Calculated properties

AuIrS₂ (R3̄m) by DFT (r2SCAN) => effective mass of electrons 0.40 mₑ